InGaZnO₄ in the amorphous phase, Zn atom (bonded to 4 O; to 5 O without the defect; 3.78 Å from the defect) at an O vacancy holding two H (charge +2; as one H on metal and a hydroxyl; the missing O was bonded to 2 In, 1 Ga and 1 Zn; nearest metals In at 2.0 Å, Zn at 2.1 Å, Ga at 2.3 Å, In at 2.8 Å and Zn at 3.2 Å) by DFT (r2SCAN) (remark: not checked against measurements; a learned potential made the glass; without the cell's charged background, about 0.2 eV higher per unit of positive charge; with the core hole its sign may differ) => ΔEB(Zn 1s, initial state) with respect to the pristine-film Zn average -0.02 eV, Zn 1s binding energy shift in the initial-state approximation, relative to the same atom without the defect 0.42 eV